First-principles data

electron-impact appearance of F⁺ from gaseous NbF$_{5}$(py), with neutral NbF$_{4}$(py) and 2 e⁻ as co-products, py: pyridine / r2SCAN-D4//ωB97X-D3(BJ) (remark: not checked against measurements) / 0 K thermochemical threshold energy 23.10 eV
CH$_{3}$CH$_{2}$OH(ads) → CH$_{2}$CH$_{2}$OH(ads) + H(ads) on Ru(0001) at a CO precoverage of 9.8 nm⁻², 1.02 nm² surface supercell / RPBE//rev-vdW-DF2 / reverse E$_{a}$ relative to isolated adsorbed products 0.93 eV / change in transition-state energy from the clean surface, with both energies relative to the gas 1.03 eV
Ta$_{4}$N$_{5}$ (No. 87), Cr solute, chemical-potential range limited by precipitation of the pure elements or by vacancies forming spontaneously, without other compounds as competing phases / RPBE on r2SCAN geometries (remark: not checked against measurements; this route is in doubt) / equilibrium interstitial diffusion activation energy Q in the Ta-rich limit, measured from its lowest-energy site 4.57 eV / equilibrium interstitial diffusion activation energy Q in the N-rich limit, measured from its lowest-energy site 6.33 eV
amorphous In-Ga-Zn-O (In:Ga:Zn = 1:4:1), O vacancy (charge +1; the missing O was bonded to 2 Ga and 1 Zn; nearest metals Ga at 1.7 Å, Ga at 2.5 Å, Zn at 2.6 Å, Ga at 2.9 Å and Ga at 3.5 Å) / HSE06 on r2SCAN geometries (remark: not checked against measurements; a learned potential made the glass; it may ionize in a larger cell; this form is never the stable one in HSE06) / square root of the second central moment of the full EPR spectrum due to In, Ga and H hyperfine interactions 141.2 mT / root-mean-square width of the entire electron spin resonance spectrum arising from indium, gallium and hydrogen hyperfine interactions (neglecting the nucleus that broadens it most) 16.6 mT / spin PR (fraction of the ~170-atom supercell) 0.022
indium gallium oxide (amorphous, 1 In per 5 Ga), O atom (bonded to 1 In and 2 Ga; 2.79 Å from the defect) at an O vacancy (charge +2; the missing O was bonded to 3 Ga; nearest metals Ga at 2.2 Å, Ga at 2.6 Å, Ga at 2.9 Å, Ga at 3.1 Å and Ga at 3.1 Å) / DFT-r2SCAN (remark: such values missed their lab check; a learned potential made the glass) / C_Q(¹⁷O) 5.78 MHz / EFG asymmetry parameter η 0.62
the reaction SiH4* → SiH3* + H* on Si-terminated TaSi2(10-12) precovered with 7.9 Br per nm², 1.53 nm² cell / harmonic transition-state theory on rev-vdW-DF2 (remark: this method missed its lab check on clean surfaces' barriers; the surface itself rearranges; an adsorbed state may be short-lived; the layer has a lower arrangement that the search missed; the layer rearranges into a higher form than its reference, and a lower one may exist; may include a further rebuilding of the surface; getting through the layer probably has a higher barrier) / 300 °C reverse rate constant per site at unit coverages, log10(k/s⁻¹) 8.1
bare β-Si3N4(0001), Hf atom (bonded to 4 N, and to 3 N of the surface) of intact adsorbed Hf(NEtMe)4, coverage 0.67 per nm² / r2SCAN+rVV10 (remark: the surface is metastable, as it has a lower form; partly dissociated, with a bond stretched by over 18%) / shortest Hf-N bond distance 2.12 angstrom / longest Hf–N bond 2.50 angstrom / minimum Hf–N bond distance to the substrate 2.30 angstrom / maximum Hf–N bond distance to the substrate 2.40 angstrom / height z (z = 0 at the top heavy atom of the adsorbate-free surface) 1.1 angstrom
bare Ir(111), ordered monolayer of the carboxylic acid C7H5F9O2 (R-COOH → RCOO* + ½ H2, R = 1H,1H,2H,2H-perfluorohexyl), 2.62 molecules per nm², 1 per cell / rev-vdW-DF2 (remark: not checked against measurements; a thicker slab probably binds a little more strongly) / energy change per molecule on reaction of the gas with the uncoated surface (negative if energy is released) -1.16 eV / area-normalised energy of reaction between the uncoated substrate and the vapour (negative when exothermic) -3.0 eV/nm²